{"formula": "gaseous NbF5(PH3)", "case": "name: pentafluoro(phosphine)niobium", "xc": "ωB97M-V//ωB97X-D3(BJ)", "contribution of phosphorus 3p atomic orbitals to the molecular orbital that loses an electron on vertical ionization [%]": 57, "contribution of fluorine 2p atomic orbitals to the molecular orbital that loses an electron on vertical ionization [%]": 20, "contribution of phosphorus 3s atomic orbitals to the molecular orbital that loses an electron on vertical ionization [%]": 8, "contribution of hydrogen 1s atomic orbitals to the molecular orbital that loses an electron on vertical ionization [%]": 7, "√⟨r²⟩ of the orbital emptied upon vertical ionization [angstrom]": 1.8}
{"formula": "gaseous GaF3(PMe3)", "case": "name: trifluoro(trimethylphosphine)gallium", "xc": "ωB97M-V//ωB97X-D3(BJ)", "contribution of phosphorus 3p atomic orbitals to the molecular orbital that loses an electron on vertical ionization [%]": 41, "contribution of fluorine 2p atomic orbitals to the molecular orbital that loses an electron on vertical ionization [%]": 28, "contribution of carbon 2p atomic orbitals to the molecular orbital that loses an electron on vertical ionization [%]": 10, "contribution of hydrogen 1s atomic orbitals to the molecular orbital that loses an electron on vertical ionization [%]": 8, "contribution of phosphorus 3s atomic orbitals to the molecular orbital that loses an electron on vertical ionization [%]": 4, "√⟨r²⟩ of the orbital emptied upon vertical ionization [angstrom]": 2.1}
{"formula": "gaseous PFBr", "case": "name: bromofluorophosphorus", "xc": "ωB97M-V//ωB97X-D3(BJ)", "contribution of phosphorus 3p atomic orbitals to the molecular orbital that loses an electron on vertical ionization [%]": 74, "contribution of bromine 4p atomic orbitals to the molecular orbital that loses an electron on vertical ionization [%]": 17, "contribution of fluorine 2p atomic orbitals to the molecular orbital that loses an electron on vertical ionization [%]": 7, "√⟨r²⟩ of the orbital emptied upon vertical ionization [angstrom]": 1.6}
{"formula": "gaseous PH(SiH3)", "case": "name: hydrido(silyl)phosphorus", "xc": "ωB97M-V//ωB97X-D3(BJ)", "contribution of phosphorus 3p atomic orbitals to the molecular orbital that loses an electron on vertical ionization [%]": 91, "contribution of hydrogen 1s atomic orbitals to the molecular orbital that loses an electron on vertical ionization [%]": 8, "√⟨r²⟩ of the orbital emptied upon vertical ionization [angstrom]": 1.6}